Simulation summary

1. (001) Cr(SO$_{4}$)F surface (space group C2/c), half a layer of Cr termination above O: r2SCAN+U surface energy 1.06 J/m2
2. Tl2PdSe2 (space group Pbam), (100) surface, ending in Tl over Se and Pd: r2SCAN+rVV10 surface energy 0.51 J/m2
3. (100) Er$_{2}$RuIn surface (space group P4/mmm), half a layer of Er termination above RuIn: DFT-r2SCAN surface energy 1.65 J/m2
4. LiYSiO4 (space group P21/c), (011) surface, ending in Li over O: DFT-r2SCAN surface energy 1.00 J/m2
5. BaCaVO(PO4)2 (space group P21/c), (10-2) surface, ending in Ba over O: r2SCAN+U surface energy 0.54 J/m2
6. (001) FeNi$_{3}$ surface (space group C2/m), half a layer of Ni termination above Ni and Fe: DFT-r2SCAN surface energy 2.54 J/m2
7. BaIr2Si2 (space group P21/c), (110) surface, ending in Ba over BaSi: DFT-r2SCAN surface energy 1.10 J/m2
8. (11$\bar{2}$0) KZnAs surface (space group P6$_{3}$/mmc), half a layer of KZnAs termination above KZnAs: r2SCAN+rVV10 surface energy 0.72 J/m2
9. CaV3Sb4 (space group Fmmm), (011) surface, ending in Sb over Sb: DFT-r2SCAN surface energy 0.80 J/m2
10. (10$\bar{1}$) BaSiO$_{3}$ surface (space group C2/c), O termination above Ba: DFT-r2SCAN surface energy 0.58 J/m2
11. (011) C$_{16}$H$_{12}$MnN$_{2}$O$_{4}$ surface (space group P$\bar{1}$), NH termination above H (out of CH), C, C, 2 C (out of C$_{2}$H) and H: r2SCAN+rVV10 surface energy 0.32 J/m2
12. (10$\bar{1}$0) Sr$_{3}$CrN$_{3}$ surface (space group P6$_{3}$/m), Sr termination above N and Sr: DFT-r2SCAN surface energy 0.84 J/m2